Compound  Symmetry  Case  Theory  Remark  ΔE_sub [eV]
KBa₂BiO₅  #71  substitutional P on the O site (P_O) (next to 1 Bi), 1 in every 20 substituted  vdW-DF-C09  doubtful: it includes the strain energy of another functional's geometry  4.71
Ca₂Cu₄GeAs₃  #21  substitutional Sb on the As site (Sb_As) (4-fold site), 1 in every 9 substituted  r²SCAN  -  0.43
Ga₇P₆As  #8  substitutional S on the P site (S_P) (site 4 of 6), 1 in every 12 substituted  r²SCAN  doubtful  0.75
Au₄Ag  #139  substitutional Li on the Ag site (Li_Ag), 1 in every 5 substituted  GGA-PBEsol  -  -1.00
Na₂PtTe₂  #36  substitutional P on the Te site (P_Te) (5-fold site), 1 in every 12 substituted  GGA-PBEsol  -  1.01
YMn2B2  I4/mmm  C substituting for B, 1 in 10  r²SCAN  -  0.18
SrSi7P10  P1  Se substituting for P (site 3 of 10), 1 in 20  optB88-vdW  doubtful: it includes the strain energy of another functional's geometry  0.68
LaRh₂Zn₅  #71  substitutional Ga on the Zn site (Ga_Zn) (9-fold site), 1 in every 20 substituted  r²SCAN+SOC  doubtful: it includes the strain energy of another functional's geometry  -0.40